First-principles data

Calculations on MgAl2Se2S2 (space group C2) with PET-OMat-S+D3(BJ) (machine-learned potential) yield a transverse wave speed c$_T$ in a polycrystalline solid of 2.608 km/s and a Debye temperature derived from elastic moduli of 305.8 K.
With DFT (PBEsol), we obtain for ordered RbGaSe$_{1.5}$S$_{0.5}$ (space group P1) a transverse wave speed c$_T$ in a polycrystalline solid of 1.357 km/s and a Debye temperature derived from elastic moduli of 144.4 K.